First-principles data

Task: estimate the HSE06 on r²SCAN geometries result for a Ga atom (bonded to 4 O; 3.87 Å from the defect) at an O vacancy holding one H (charge +1; as H on metal; the missing O was bonded to 2 In and 2 Ga; nearest metals Ga at 2.1 Å, In at 2.2 Å, Ga at 2.4 Å, In at 2.9 Å and In at 3.4 Å) in amorphous In-Ga-O with In:Ga = 1:1 (remark: such values missed their lab check; a learned potential made the glass; the structure isn't a minimum in HSE06; the sign means little, as η is near 1).
Answer: ⁷¹Ga NMR quadrupolar coupling parameter C_Q -20.7 MHz